{"formula": "amorphous In-Ga-Zn-O (In:Ga:Zn = 1:2:1)", "case": "Ga atom (bonded to 4 O; 3.74 Å from the defect) at interstitial H (charge -1; as H on metal; nearest metals Ga at 1.5 Å, Zn at 2.3 Å, Ga at 3.1 Å, Ga at 3.2 Å and Ga at 3.2 Å)", "xc": "DFT (r2SCAN)", "remark": "not checked against measurements; a learned potential made the glass; usually not the lowest form at this charge; without the cell's charged background, about 0.2 eV higher per unit of positive charge; with the core hole its sign may differ", "initial-state Ga 1s binding-energy shift (relative to its element's mean in the defect-free film) [eV]": -0.15, "initial-state Ga 1s binding-energy shift (relative to the same atom without the defect) [eV]": 0.07}
{"formula": "otherwise H-covered Si(110)", "case": "band of the Si-H stretch of SiH bonded to Ge and two Si (one mode per cell) beside the reacting site before the step SiH4(g) → SiH3* + H* (at two bonded surface atoms (bare Ge and bare Ge)), 1.3 nm² cell", "xc": "rev-vdW-DF2", "mean length of the stretching bonds [Å]": 1.511}
{"formula": "hydroxylated (101) face of α-cristobalite (SiO2) bearing 4.9 Q³ silanols per nm²", "case": "etch step (*O)SiF(CH3)2 + H2O(g) → *OH + SiF(CH3)2(OH)(g) (H2O breaking the last Si-O back bond), 1.63 nm² supercell", "xc": "HSE06-D3(BJ)//r²SCAN+rVV10", "lowest unoccupied level of the slab (after the step, with any gaseous product gone, relative to vacuum) [eV]": -1.45}
{"formula": "β-Ga2O3", "sg": "C2/m", "case": "F on O's site next to a vacancy of Ga, on the Ga site with 4 O neighbours at a mean 1.84 Å and the O site with 3 Ga neighbours at a mean 1.91 Å, net spin 1 μB at charge -1 and 0 μB at charge -2, in a metastable form at charge -2", "xc": "DFT (r2SCAN)", "remark": "this method missed its lab check", "transition level above valence band (-1/-2) [eV]": 1.38, "transition level below conduction band (-1/-2) [eV]": 1.65}
{"formula": "amorphous In-Zn-O with In:Zn = 5:1", "case": "O atom (bonded to 3 In and 1 Zn; 3.34 Å from the defect) at an O vacancy (charge +2; the missing O was bonded to 2 In and 2 Zn; nearest metals Zn at 2.3 Å, In at 2.4 Å, In at 2.4 Å, Zn at 2.7 Å and In at 3.8 Å)", "xc": "DFT (r2SCAN)", "remark": "not checked against measurements; a learned potential made the glass; without the cell's charged background, about 0.2 eV higher per unit of positive charge; with the core hole its sign may differ", "initial-state O 1s binding-energy shift (relative to its element's mean in the defect-free film) [eV]": 0.10, "initial-state O 1s binding-energy shift (relative to the same atom without the defect) [eV]": -0.06}
{"formula": "Ge(100)-(2×1) with one OH and one H coadsorbed on each dimer in a non-alternating arrangement along the row", "case": "surface O atom (bonded to Ge, and to Ta of the adsorbate; level with the adsorbate-free surface's top heavy atom) beside the adsorbed product of the step O-H* + Ta(NMe2)5 → O-Ta(NMe2)4* + HNMe2, θ = 0.78 nm⁻²", "xc": "r²SCAN+rVV10", "remark": "the product may have lower forms", "bond length O-Ge [Å]": 1.75, "bond length O-Ta (to the adsorbate) [Å]": 1.96}
{"formula": "ZrO2", "sg": "P4_2/nmc", "case": "tetragonal phase, pulled along [110] with every other stress component zero", "xc": "DFT (r2SCAN)", "remark": "past the first instability in r2SCAN", "transverse strain (perpendicular to the load and to [001], at 35% tensile strain) [%]": -8.4, "transverse strain (perpendicular to the load and to [001], at 37.5% tensile strain) [%]": -8.8, "transverse strain (perpendicular to the load and to [001], at 40% tensile strain) [%]": -9.2, "transverse strain (perpendicular to the load and to [001], at 42.5% tensile strain) [%]": -9.5, "transverse strain (perpendicular to the load and to [001], at 45% tensile strain) [%]": -9.8, "transverse strain (perpendicular to the load and to [001], at 47.5% tensile strain) [%]": -10.1}
{"formula": "gas-phase oxidative addition Pt(acac)2 + CH3CH2I → Pt(C2H5)(acac)2I", "case": "acac: acetylacetonate", "xc": "ωB97X-D3(BJ)", "C-I distance (broken bond, in the product) [Å]": 3.29, "C-I Mayer bond order (broken bond, in the product)": 0.04, "Pt-C distance (new bond in the product) [Å]": 2.04, "Pt-C Mayer bond order (new bond in the product)": 0.95, "Pt-I distance (new bond in the product) [Å]": 2.56, "Pt-I Mayer bond order (new bond in the product)": 0.91}
{"formula": "gas-phase ligand-exchange reaction HfH2I2 + BH3 → HfH3I + BH2I", "xc": "collision-limit rate theory on r²SCAN-D4//ωB97X-D3(BJ)", "remark": "not checked against measurements; no saddle was found, and the real rate may be far lower; one step's saddle wasn't found in DFT; the pair may be trapped as a complex", "log10 of an upper bound on the rate constant in cm³ molecule⁻¹ s⁻¹ (100 °C, high-pressure limit)": -26.8, "log10 of an upper bound on the rate constant in cm³ molecule⁻¹ s⁻¹ (200 °C, high-pressure limit)": -22.9, "log10 of an upper bound on the rate constant in cm³ molecule⁻¹ s⁻¹ (300 °C, high-pressure limit)": -20.4, "log10 of an upper bound on the rate constant in cm³ molecule⁻¹ s⁻¹ (400 °C, high-pressure limit)": -18.6}
{"formula": "amorphous Ga-Zn oxide (Ga:Zn = 1:5)", "case": "O atom (bonded to 4 Zn; 2.49 Å from the defect) at an O vacancy holding one H (charge -1; as H on metal; the missing O was bonded to 1 Ga and 2 Zn; nearest metals Ga at 1.5 Å, Zn at 1.5 Å, Zn at 1.9 Å, Zn at 3.1 Å and Zn at 3.2 Å)", "xc": "HSE06 on r²SCAN geometries", "remark": "such values missed their lab check; a learned potential made the glass; it may ionize in a larger cell; metals trap two of the electrons, and in HSE06 such forms are almost never as stable as charge +1", "quadrupole coupling C_Q of ¹⁷O [MHz]": 2.22}
{"formula": "Si•(Si₂Ge) dangling bond near the HfO2/SiO2/Si0.75Ge0.25(001) interface with the Si0.75Ge0.25 held to the Si in-plane lattice", "case": "0.4 Å into the Si0.75Ge0.25 from interface 1, the upper (001) face of Si0.75Ge0.25 against SiO2, total charge 0, reaction: Si• + NH3 → Si-NH2 + H", "xc": "r²SCAN+rVV10", "remark": "one path at one site in one model; the bonds that change differ from those named; the released atom ends up bonded, not free; not checked against measurements", "energy of the initial state relative to the neutral dangling bond alone and NH3 in the gas [eV]": -1.01, "energy of the transition state relative to the neutral dangling bond alone and NH3 in the gas [eV]": 0.40}
{"formula": "(0001) surface of β-Si3N4 covered with NH2 (6.0 nm⁻²) and NH (6.0 nm⁻²)", "case": "reaction N-H* + Ti(OEt)4 → N-Ti(OEt)3* + EtOH (first ligand exchange), 1.50 nm² surface cell", "xc": "r²SCAN+rVV10", "remark": "this method missed its lab check on barriers", "activation barrier (from the adsorbed state) [eV]": 0.67, "transition-state energy (relative to the separated reactants) [eV]": -0.45, "reverse barrier (from the adsorbed products) [eV]": 0.15, "overall barrier (largest rise from any state to a later one, desorption included) [eV]": 1.20}